Calculated properties

Calculations on the point defect Ta<sub>Si</sub> in 4H-carborundum (4H polytype, charge 0, spin 1/2, on the quasi-cubic site of Si, about C1 symmetry, nucleus: Si with 4 C at 1.87 to 1.90 Å, 3.21 Å from the atom with the most spin) with HSE06 hybrid DFT (remark: not fully relaxed) yield a Voronoi spin population of the atom of 0.024 electrons, a s-orbital spin population in the atom's PAW sphere of 0.007 electrons, an atomic p spin population ρ<sub>p</sub> (PAW sphere) of 0.007 electrons and a d-projected spin magnetization within the atom's PAW sphere of 0.002 electrons.
With PBEsol on r2SCAN+rVV10 geometries, we obtain for MgO in the rock-salt structure with Zn occupying 1 of the 16 Mg sites in the cell (stress-free, space group Im-3m, pseudocubic axes a ≤ b ≤ c) (remark: not checked against measurements) an average a-axis dynamical effective charge of magnesium of 1.98 e, an average Born effective charge of Mg along the b axis of 1.98 e, an average c-axis Born charge of magnesium of 1.98 e, an average a-axis dynamical effective charge of zinc of 2.15 e, an average Born effective charge of Zn along the b axis of 2.15 e and an average c-axis Born charge of zinc of 2.15 e.
With HSE06//r2SCAN+rVV10, we obtain for α-quartz SiO<sub>2</sub>(0001) after exchange of 3.5 O/nm² for Cl at a Cl:O ratio of 2:1, starting from the bare siloxane termination (1.44 nm² cell) (remark: a rebuilt layer, which a real surface needn't reach) a vacuum-level shift ΔE<sub>vac</sub> from the unmodified surface, with the slab-interior potential as reference of -0.04 eV.
Calculations on La-substituted m-phase Hf<sub>0.5</sub>Zr<sub>0.5</sub>O<sub>2</sub> (P21/c) with a La cation fraction of 12.5% and a compensating O-vacancy fraction of 3.12% (clamped to the polar phase's (111) plane at +2% biaxial strain, in its own lowest orientation, one quasi-random Hf14Zr14La4O62 cell) with DFT-LDA (remark: not checked against measurements; the polar phase is strongly distorted) yield a film energy relative to the polar orthorhombic phase (Pca2_1) film of 18.1 meV per formula unit.
With HSE06 hybrid DFT, we obtain for a Ge atom (bonded to 1 Si at 2.40 Å and 2 Ge at 2.46 to 2.51 Å; 3.5 Å from the defect's centre; 3.2 Å into the Si0.5Ge0.5 from the interface) at a Ge vacancy (charge -2; 0.7 Å into the Si0.5Ge0.5 from the interface) in a stack of pseudomorphic Si0.5Ge0.5 on Si(001) (remark: one small model of the interface) a ground-state Ge partial charge from intrinsic atomic orbitals of -0.15 e.
With optB88-vdW//rev-vdW-DF2, we obtain for the reaction Rh(CH2CHCH2)(CO)2* → Rh(CH2CHCH2)(CO)* + CO* on Si-terminated MnP-type RhSi(011) (axes b < a < c) precovered with 20.2 Rh per nm² (1.58 nm² cell) (remark: the same calculation in rev-vdW-DF2 missed its lab check on clean surfaces' barriers; the surface itself rearranges) an apparent activation energy relative to the gas-phase reactant of -4.35 eV.
Calculations on one Zr adatom at the A step of Rh(111), the step with a square microfacet with transition-state theory on RPBE with PBEsol's prefactor (remark: the same calculation in r2SCAN+rVV10 missed its lab check on barriers) yield a per-path rate constant for adatom hopping on the terrace at 25 °C of 6.6e+07 s⁻¹, a per-path rate constant for adatom hopping on the terrace at 100 °C of 5.4e+08 s⁻¹, a per-path rate constant for adatom hopping on the terrace at 250 °C of 5.9e+09 s⁻¹ and a per-path rate constant for adatom hopping on the terrace at 400 °C of 2.2e+10 s⁻¹.
With rev-vdW-DF2//r2SCAN+rVV10, we obtain for MeNH2 adsorbed on bare monoclinic HfO2(-111) (coverage 0.76 per nm², intact) an adsorbate binding energy E<sub>b</sub> (more negative = stronger binding) of -1.44 eV.